First-principles data

We ran r2SCAN on a Si vacancy with 2 added H near the amorphous SiO2/amorphous InGaZnO4 interface (z = 1.8 Å into amorphous SiO2, with z = 0 at interface 1) (remark: one site in one model; a metastable level in HSE06; includes a wider rearrangement of the stack; the same calculation in HSE06 missed its lab check) and found that its Et − Ev (+2/+1), a-InGaZnO4 is 0.49 eV and its Et − Ev (+1/0), a-InGaZnO4 is 0.57 eV.
We ran TASK on an O vacancy next to 2 substitutional N on 2 neighboring O sites, near the interface of amorphous Al2O3 on amorphous InGaZnO4 (z = 0.4 Å into amorphous Al2O3, with z = 0 at interface 2) (remark: one site in one model; involves a charge at which two N have bonded as N2 or its anion; includes a wider rearrangement of the stack; an unsure charge correction; the same calculation in HSE06 missed its lab check) and found that its Et − Ev (+6/+5), a-InGaZnO4 is 1.25 eV and its Et − Ev (+5/+3), a-InGaZnO4 is 1.36 eV.